First-principles data

An O atom (bonded to 3 Ga; 3.90 Å from the defect) at an O vacancy (charge +2; the missing O was bonded to 3 Ga; nearest metals Ga at 2.7 Å, Ga at 2.7 Å, Ga at 3.3 Å, Zn at 3.3 Å and Ga at 3.3 Å) in amorphous Ga-Zn mixed oxide with a molar Ga-to-Zn ratio of 2:1 was studied in r²SCAN (remark: not checked against measurements; a learned potential made the glass; without the cell's charged background, about 0.2 eV higher per unit of positive charge; with the core hole its sign may differ), where its O 1s binding energy shift without final-state effects, relative to the O average in the defect-free film equals 0.20 eV and its initial-state O 1s core-level binding energy shift relative to the same atom in the defect-free structure equals -0.02 eV.
Within r²SCAN, an O atom (bonded to 3 Ga; 3.47 Å from the defect) at interstitial H (charge +1; as a hydroxyl; nearest metals Ga at 2.4 Å, Ga at 2.5 Å, In at 2.7 Å, Ga at 2.9 Å and Ga at 3.0 Å) in amorphous indium gallium zinc oxide with an atomic ratio of In:Ga:Zn = 2:3:1 (remark: not checked against measurements; a learned potential made the glass; without the cell's charged background, about 0.2 eV higher per unit of positive charge; with the core hole its sign may differ) is found to have an O 1s binding energy shift without final-state effects, relative to the O average in the defect-free film of 0.03 eV and an initial-state O 1s core-level binding energy shift relative to the same atom in the defect-free structure of 0.16 eV.
Within r²SCAN, an O atom (bonded to 1 Ga and 2 Zn; 3.91 Å from the defect) at an O vacancy (charge +2; the missing O was bonded to 1 Ga and 3 Zn; nearest metals Ga at 2.1 Å, Zn at 2.7 Å, Zn at 2.8 Å, Zn at 2.9 Å and Ga at 3.2 Å) in amorphous Ga-Zn mixed oxide with a molar Ga-to-Zn ratio of 1:1 (remark: not checked against measurements; a learned potential made the glass; includes a lasting rearrangement of the glass; without the cell's charged background, about 0.2 eV higher per unit of positive charge; with the core hole its sign may differ) is found to have an O 1s binding energy shift without final-state effects, relative to the O average in the defect-free film of -0.49 eV and an initial-state O 1s core-level binding energy shift relative to the same atom in the defect-free structure of -0.41 eV.
Within r²SCAN, an O atom (bonded to 4 Zn; 2.96 Å from the defect) at an O vacancy holding two H (charge 0; as two H on metals; the missing O was bonded to 2 In and 2 Zn; nearest metals Zn at 1.9 Å, In at 2.2 Å, In at 2.5 Å, Zn at 2.7 Å and Zn at 3.6 Å) in amorphous In-Zn oxide (In:Zn = 1:5) (remark: not checked against measurements; a learned potential made the glass; with the core hole its sign may differ) is found to have an O 1s binding energy shift without final-state effects, relative to the O average in the defect-free film of 0.36 eV and an initial-state O 1s core-level binding energy shift relative to the same atom in the defect-free structure of 0.04 eV.
An O atom (bonded to 3 Ga; 3.94 Å from the defect) at interstitial H (charge +1; as a hydroxyl; nearest metals Zn at 2.3 Å, Ga at 2.3 Å, Zn at 2.8 Å, Ga at 2.9 Å and Ga at 3.0 Å) in amorphous indium gallium zinc oxide with an atomic ratio of In:Ga:Zn = 1:3:2 was studied in r²SCAN (remark: not checked against measurements; a learned potential made the glass; includes a lasting rearrangement of the glass; without the cell's charged background, about 0.2 eV higher per unit of positive charge; with the core hole its sign may differ), where its O 1s binding energy shift without final-state effects, relative to the O average in the defect-free film equals 0.26 eV and its initial-state O 1s core-level binding energy shift relative to the same atom in the defect-free structure equals 0.10 eV.
Within r²SCAN, an O atom (bonded to 1 In and 2 Ga; 3.85 Å from the defect) at an O vacancy (charge +2; the missing O was bonded to 2 Ga and 1 Zn; nearest metals Ga at 1.9 Å, Zn at 2.1 Å, Ga at 2.6 Å, Ga at 3.4 Å and Ga at 3.4 Å) in amorphous indium gallium zinc oxide with an atomic ratio of In:Ga:Zn = 1:4:1 (remark: not checked against measurements; a learned potential made the glass; includes a lasting rearrangement of the glass; without the cell's charged background, about 0.2 eV higher per unit of positive charge; with the core hole its sign may differ) is found to have an O 1s binding energy shift without final-state effects, relative to the O average in the defect-free film of -0.15 eV and an initial-state O 1s core-level binding energy shift relative to the same atom in the defect-free structure of -0.06 eV.
An O atom (bonded to 1 Ga and 3 Zn; 3.25 Å from the defect) at interstitial H (charge -1; as a hydroxyl; nearest metals Ga at 2.5 Å, Zn at 2.7 Å, Ga at 2.8 Å, Zn at 2.9 Å and In at 2.9 Å) in amorphous indium gallium zinc oxide with an atomic ratio of In:Ga:Zn = 1:3:6 was studied in r²SCAN (remark: not checked against measurements; a learned potential made the glass; metals trap two of the electrons, and in HSE06 such forms are almost never as stable as charge +1; includes a lasting rearrangement of the glass; without the cell's charged background, about 0.2 eV higher per unit of positive charge; with the core hole its sign may differ), where its O 1s binding energy shift without final-state effects, relative to the O average in the defect-free film equals 0.23 eV and its initial-state O 1s core-level binding energy shift relative to the same atom in the defect-free structure equals -0.08 eV.
Within r²SCAN, an O atom (bonded to 1 Ga and 2 Zn; 2.79 Å from the defect) at an O vacancy (charge 0; the missing O was bonded to 2 In, 1 Ga and 1 Zn; nearest metals Ga at 1.5 Å, In at 2.1 Å, In at 2.6 Å, Zn at 2.9 Å and Zn at 3.0 Å) in amorphous indium gallium zinc oxide with an atomic ratio of In:Ga:Zn = 3:2:1 (remark: not checked against measurements; a learned potential made the glass; with the core hole its sign may differ) is found to have an O 1s binding energy shift without final-state effects, relative to the O average in the defect-free film of -0.12 eV and an initial-state O 1s core-level binding energy shift relative to the same atom in the defect-free structure of 0.11 eV.
An O atom (bonded to 2 In and 2 Zn; 2.98 Å from the defect) at an O vacancy (charge 0; the missing O was bonded to 3 In and 1 Zn; nearest metals Zn at 1.7 Å, In at 2.0 Å, In at 2.2 Å, In at 2.8 Å and Zn at 3.0 Å) in amorphous In-Ga-Zn oxide (In:Ga:Zn = 5:1:3) was studied in r²SCAN (remark: not checked against measurements; a learned potential made the glass; it may ionize in a larger cell; with the core hole its sign may differ), where its O 1s binding energy shift without final-state effects, relative to the O average in the defect-free film equals -0.41 eV and its initial-state O 1s core-level binding energy shift relative to the same atom in the defect-free structure equals 0.04 eV.
Within r²SCAN, an O atom (bonded to 3 Ga; 3.90 Å from the defect) at interstitial H (charge +1; as a hydroxyl; nearest metals Ga at 2.4 Å, Ga at 2.5 Å, Ga at 2.5 Å, Zn at 3.0 Å and Ga at 3.1 Å) in amorphous Ga-Zn oxide (Ga:Zn = 5:1) (remark: not checked against measurements; a learned potential made the glass; without the cell's charged background, about 0.2 eV higher per unit of positive charge; with the core hole its sign may differ) is found to have an O 1s binding energy shift without final-state effects, relative to the O average in the defect-free film of 0.08 eV and an initial-state O 1s core-level binding energy shift relative to the same atom in the defect-free structure of 0.20 eV.
An O atom (bonded to 3 In and 1 Zn; 3.18 Å from the defect) at an O vacancy holding one H (charge -1; as H on metal; the missing O was bonded to 2 In and 1 Ga; nearest metals Ga at 2.0 Å, In at 2.4 Å, In at 2.4 Å, Zn at 3.1 Å and Ga at 3.1 Å) in amorphous In-Ga-Zn oxide (In:Ga:Zn = 2:1:3) was studied in r²SCAN (remark: not checked against measurements; a learned potential made the glass; it may ionize in a larger cell; metals trap two of the electrons, and in HSE06 such forms are almost never as stable as charge +1; includes a lasting rearrangement of the glass; without the cell's charged background, about 0.2 eV higher per unit of positive charge; with the core hole its sign may differ), where its O 1s binding energy shift without final-state effects, relative to the O average in the defect-free film equals -0.15 eV and its initial-state O 1s core-level binding energy shift relative to the same atom in the defect-free structure equals 0.17 eV.
An O atom (bonded to 3 In; 1.79 Å from the defect) at interstitial H (charge +1; as a hydroxyl; nearest metals Zn at 2.5 Å, In at 2.8 Å, In at 2.9 Å, In at 3.0 Å and In at 3.0 Å) in amorphous In-Ga-Zn oxide (In:Ga:Zn = 10:1:1) was studied in r²SCAN (remark: not checked against measurements; a learned potential made the glass; the structure isn't a minimum in HSE06; includes a lasting rearrangement of the glass; without the cell's charged background, about 0.2 eV higher per unit of positive charge; with the core hole its sign may differ), where its O 1s binding energy shift without final-state effects, relative to the O average in the defect-free film equals 0.03 eV and its initial-state O 1s core-level binding energy shift relative to the same atom in the defect-free structure equals 0.20 eV.